First-principles data

Q: What does rev-vdW-DF2 give for Hf₅Si₃ (space group P6₃/mcm, hexagonal) (remark: not checked against measurements)?
A: The harmonic free energy of formation at 200 °C is -0.714 eV/atom, the harmonic free energy of formation at 300 °C is -0.711 eV/atom and the harmonic free energy of formation at 400 °C is -0.709 eV/atom.

Q: What does optB88-vdW give for carbon (C) (space group P6₃/mmc, hexagonal) (graphitic structure, in shear on (0001) along [2-1-10], other stresses relaxed) (remark: so low a stress is rough, and there may be a later peak)?
A: The true shear stress (at 1.4% shear strain) is 0.05 GPa, the true shear stress (at 3.5% shear strain) is 0.12 GPa, the true shear stress (at 7% shear strain) is 0.20 GPa, the true shear stress (at 8.8% shear strain) is 0.22 GPa, the true shear stress (at 9.6% shear strain) is 0.22 GPa and the true shear stress (at 10.5% shear strain) is 0.21 GPa.

Task: estimate the HSE06 + Boltzmann transport with a constant mean free path result for NiLaSb (space group P6₃/mmc, hexagonal) (r2SCAN structure) (remark: not checked against measurements).
Answer: transverse orbital magnetoresistance Δρ/ρ (averaged over three axes, with field times mean free path at 100 T nm) 0.76 %, transverse orbital magnetoresistance Δρ/ρ (averaged over three axes, with field times mean free path at 1000 T nm) 55 %, longitudinal orbital magnetoresistance Δρ/ρ (averaged over three axes, with field times mean free path at 100 T nm) 0.019 % and longitudinal orbital magnetoresistance Δρ/ρ (averaged over three axes, with field times mean free path at 1000 T nm) 0.75 %

Q: What does r2SCAN meta-GGA give for Naᵢ in quartz (silicon(IV) oxide) (space group P3₂21, trigonal) (net spin 1 μB at charge 0 and 0 μB at charge -1, in a metastable form at charge -1) (remark: one charge is never the lowest (negative U); such values missed their lab check)?
A: The relaxation energy (charge 0, from the geometry of charge -1) is 3.44 eV.

Task: estimate the ωB97X-D3(BJ) result for gaseous InH2Et⁺ (doublet, cation of: ethyldihydridoindium).
Answer: zero-point energy 2.045 eV

Q: What does HSE06 on r2SCAN+rVV10 geometries give for a free-standing (001) film of 6 cation layers cut from monoclinic (P21/c) HfO2 (with 3 H2O taken up on each face per 26 Å² cell) (remark: not checked against measurements; some molecules are loosely bound and turn easily; sensitive to the arrangement of H)?
A: The magnitude of the difference between its faces' vacuum levels is 0.00 eV and the change in ionisation energy from the bare film (from the bulk band edge, mean of both faces) is -0.75 eV.

Task: estimate the r2SCAN+rVV10 result for Ag5 cluster on Ag(111) (lowest flat-lying form).
Answer: shortest Ag-Ag distance within the cluster 2.80 Å, shortest distance to a surface Ag atom 2.75 Å, net Bader charge on the cluster -0.01 e, net Hirshfeld spin moment on the cluster 0.0 μB and adhesion energy against the free cluster frozen in this shape (positive if bound) 6.68 eV

Task: estimate the r2SCAN+rVV10 result for one H2O molecule in amorphous SiO2 with one OH group to six Si (modelled as Si36O75H6) (at one cell's bottleneck, in a ring of 12 Si and 12 O atoms, centred 2.13 Å from the nearest atom of the undisturbed glass, closest contact H to O 1.93 Å, at the transition state) (remark: the glass is a bond-switching model; a lower path may be missing).
Answer: harmonic wavenumber of the guest with the glass held still (7th highest mode) 310 cm-1 and harmonic wavenumber of the guest with the glass held still (8th highest mode) 210 cm-1

Task: estimate the DFT-LDA result for La/Al co-doped SrTiO₃ perovskite (1 La replacing Sr and 1 Al replacing Ti per 4 f.u.) (lowest arrangement found, (001) film clamped to the lattice of SrRuO3, space group P1, pseudocubic axes a ≤ b) (remark: the same calculation in r2SCAN+rVV10 missed its lab check; for one orientation of the dopants; the cell is polar, so this may be a frozen ferroelectric's response; r2SCAN+rVV10 missed a lab check of how strain shifts anatase's soft mode; omits the quantum motion that keeps real SrTiO3 non-polar).
Answer: soft-mode frequency along a 61 cm-1, soft-mode frequency along b 37 cm-1, soft-mode frequency along c 194 cm-1, soft-mode share of the ionic permittivity along a 0.19, soft-mode share of the ionic permittivity along b 0.16 and soft-mode share of the ionic permittivity along c 0.12

Q: What does DFT-LDA give for polar Pca2₁ HfO₂ containing Sr on 3.12% of cation sites together with compensating O-site vacancies on 1.56% of O sites ((001) film at +1% biaxial strain, one quasi-random Hf31SrO63 cell, uniform polarization reversal with the polar and spacer layers swapping roles) (remark: the same calculation in r2SCAN+rVV10 missed its lab check; real films switch at far lower fields)?
A: The intrinsic coercive field from the path's steepest slope (forward) is 21.7 MV/cm and the intrinsic coercive field from the path's steepest slope (backward) is 15.9 MV/cm.

Q: What does HSE06 hybrid DFT give for an O atom (bonded to 3 Hf at 2.04 to 2.16 Å; 1.8 Å from the defect's centre; 3.4 Å into the amorphous HfO2 from the interface) at an O vacancy (charge +2; 2.7 Å into the amorphous HfO2 from the interface) in a stack of amorphous HfO₂/amorphous SiO₂ heterostructure (remark: one small model of the interface; includes a wider rearrangement of the stack)?
A: The intrinsic-atomic-orbital (IAO) charge of O (ground state) is -0.77 e.

Q: What does ωB97M-V//ωB97X-D3(BJ) give for gaseous Al(OtBu) (name: (tert-butoxo)aluminium) (remark: not checked against measurements)?
A: The adiabatic ionization energy is 8.60 eV.

Task: estimate the r2SCAN-D4//ωB97X-D3(BJ) result for gas-phase HN₃ fragmentation yielding N₂ and NH (parent molecule: hydrazoic acid) (remark: not checked against measurements).
Answer: bond dissociation energy at 0 K 1.06 eV

Q: What does LAK ΔSCF on r2SCAN geometries give for the O atom (of those within 4 Å) whose 1s level changes most at an O vacancy (charge +2) in a-InGaZnO₄ at a low density of 5.24 g/cm³ (remark: not checked against measurements; a learned potential made the glass; some sites aren't minima in HSE06; most sites include a lasting rearrangement of the glass)?
A: The scatter (1σ) of the core-level O 1s binding-energy shift (over 32 sites) is 0.57 eV.

Task: estimate the HSE06 hybrid DFT result for Mg on Si's site in diamond cubic Si (space group Fd-3m) (charge -2).
Answer: on-site force constant of Mg (in any direction) 8.6 eV/Å²

Q: What does HSE06 on r2SCAN+rVV10 geometries give for Sc-doped antipolar orthorhombic Pbca HfO₂ with 18.8% Sc on the cation sites and 4.69% charge-compensating O vacancies on the O sites (stress-free, one quasi-random Hf26Sc6O61 cell) (remark: not checked against measurements; the polar phase is strongly distorted; a more distorted form of the stress-free polar phase is lower)?
A: The energy relative to the polar Pca21 phase is -6.0 meV per formula unit.

Task: estimate the ωB97M-V//ωB97X-D3(BJ) result for the gas-phase dissociation GeH2(CO)⁺ → GeH(CO) + H⁺ (remark: not checked against measurements).
Answer: dissociation energy at 0 K 7.68 eV

Q: What does r2SCAN + Boltzmann transport with a constant mean free path give for HgSr (space group Pm3̄m, cubic) (r2SCAN structure) (remark: this method missed its lab check; the bands' parts of the mean Hall coefficient nearly cancel, so unequal scattering could change even its sign)?
A: The apparent carrier density from the size of the mean Hall coefficient at 295 K is 12.9 ×10²² cm⁻³ and the Hall mobility at 295 K per nm of mean free path is 0.356 cm²/(V s).

Task: estimate the r2SCAN meta-GGA result for SnNiSc (space group P6̄2m, hexagonal) (r2SCAN structure).
Answer: product ρλ of resistivity and mean free path (constant mean free path, along a) 164 ×10⁻¹⁶ Ω m², product ρλ of resistivity and mean free path (constant mean free path, along c) 10.0 ×10⁻¹⁶ Ω m² and product ρλ of resistivity and mean free path (constant mean free path, from the conductivity's mean over directions) 26.8 ×10⁻¹⁶ Ω m²

Task: estimate the ωB97M-V//r2SCAN+rVV10 result for the reaction TiCl4 → TiCl3* + Cl* on amorphous TiO₂ with 4.1×10¹⁴ OH/cm² (1.46 nm² cell) (remark: r2SCAN+rVV10 missed its lab check on barriers; one patch of a glass that a learned potential made).
Answer: transition-state energy (relative to the separated reactants) -1.02 eV

Task: estimate the rev-vdW-DF2 result for one Sr atom on free-standing monolayer 1H-TaS2 with one S vacancy in the upper face (remark: not checked against measurements).
Answer: barrier to pass through the sheet from where it lands (from above) 5.47 eV and barrier to pass through the sheet from where it lands (from below) 5.47 eV

Task: estimate the rev-vdW-DF2 result for the elementary step cyclo[CH(SiH)CHCHCHCH]* → C5H5* + SiH* on C49-TiSi₂(021) (Si termination, cell axes a < c < b) (remark: not checked against measurements).
Answer: reaction energy (each species adsorbed separately) 0.02 eV

Q: What does r2SCAN meta-GGA give for an O atom (bonded to 3 In; 3.29 Å from the defect) at an O vacancy (charge 0; the missing O was bonded to 2 In and 1 Ga; nearest metals Ga at 1.7 Å, In at 1.9 Å, In at 2.0 Å, Ga at 3.7 Å and In at 3.7 Å) in amorphous In-Ga oxide (In:Ga = 1:1) (remark: such values missed their lab check; a learned potential made the glass; the structure isn't a minimum in HSE06)?
A: The quadrupole coupling C_Q of ¹⁷O is 5.79 MHz and the field-gradient asymmetry η is 0.55.

Task: estimate the DD-RSH-CAM result for P_Y in cubic yttrium(III) oxide (space group Ia3̄, cubic) (on the 24d site with 6 O neighbours at a mean 2.28 Å) (remark: a further charge may be stable).
Answer: highest stable charge 2 e and lowest stable charge 0.00 e

Q: What does ωB97M-V/SMD//B3LYP-D4 with no outer waters give for the aqueous conversion of [Cu(C3H3NS)(H2O)3]⁺ (distorted tetrahedral, singlet, ligand bound by 1 ring N) to [Cu(C3H3NS)(H2O)2]⁺ (T-shaped, singlet, ligand bound by 1 ring N) (balanced by liquid water; ligand, in any protonation state: thiazole) (remark: not checked against measurements)?
A: The standard Gibbs energy change at 25 °C is -7.9 kJ/mol.

Task: estimate the PBE0-D3(BJ)/SMD//B3LYP-D4 result for SiO₂ etching in water (cluster Si(OH)₃-OSi(OH)₃, Si-O bond broken by 2 HF) (3 further explicit waters, etchant at 1 mol/L, its parts already together, an alternative to the lowest path found, associative path) (remark: this method missed its lab check).
Answer: Gibbs energy barrier at 25 °C (largest rise from the reactants or any minimum reached first) 51.1 kJ/mol

Q: What does ωB97M-V/SMD//B3LYP-D4 give for the first transition state in the aqueous oxidation of the Ge-Si bond of GeH2(SiH3)-SiH3 (a cluster model of SiGe) by H2O2 with F⁻ (3 further explicit waters, etchant at 1 mol/L, its parts already together, multistep oxidation; at this point: Si-F forms)?
A: The Ge-Si Wiberg bond order (bond to the leaving group) is 0.87, the intrinsic atomic orbital charge on the central Ge is -0.04 e and the intrinsic atomic orbital charge on the leaving Si is 0.60 e.

Q: What does DFT (PBEsol) give for wurtzite GaN containing 16.7 at.% gadolinium relative to total cations ((0001) film at -1% biaxial strain, one quasi-random Ga40Gd8N48 cell, single domain) (remark: not checked against measurements)?
A: The piezoelectric constant e33 is 0.97 C/m², the piezoelectric constant e31 is -0.59 C/m², the piezoelectric constant e15 is -0.40 C/m² and the piezoelectric constant e31,f of a clamped film is -0.97 C/m².

Q: What does HSE06 hybrid DFT give for C on N's site in wurtzite AlN (space group P63mc) (charge -1)?
A: The distance from C to Al (the 3 nearest Al) is 1.88 Å, the stretching force constant between C and Al (the 3 nearest Al) is 13.7 eV/Å², the distance from C to Al (the 4th nearest Al) is 1.91 Å and the stretching force constant between C and Al (the 4th nearest Al) is 11.7 eV/Å².

Q: What does ωB97M-V//ωB97X-D3(BJ) give for gaseous VCp⁻ (sextet, anion of: (cyclopentadienyl)vanadium) (remark: a ground state's spin is unsure)?
A: The electronic energy of the quartet relative to the sextet is -0.10 eV.

Task: estimate the r2SCAN+rVV10 + harmonic transition-state theory on rescaled r2SCAN geometries and vibrations result for Oᵢ migration in wolfram (W) (space group Pm3̄n, cubic) (under 1 bar of O2, as if the solution stayed dilute and no compound formed) (remark: the same calculation in r2SCAN missed its lab check on diffusivities; beyond the dilute limit, so only a formal value).
Answer: log10 of the permeability in atoms/(m s) (100 °C) 7.0 and log10 of the permeability in atoms/(m s) (400 °C) 11.6

Task: estimate the RPBE//rev-vdW-DF2 result for the elementary step MoHOCl₂* + H* → MoOCl₂* + H₂* on Mo(110) (remark: this method puts whole depositions too far uphill; a pose with a barely broken bond is lower).
Answer: reaction energy (each species adsorbed separately) 0.64 eV